According to r2SCAN, HfZr2Ti2N5 [R3m] (+2.4% biaxial strain in the (0001) plane) has an atomic volume of 11 Å³ per atom.
According to PBE+D3(BJ), AlB3As4 [Imm2] (at 2 GPa) (remark: doubtful) has a near-Fermi-level density of states (DOS, window half-width ≈ 0.2 eV) of 0.117 states/eV per atom.